Computed values

compound; space group; theory; ΔEf [eV per atom]
SrPtH4; Immm, No. 71; RPA@r2SCAN; -0.53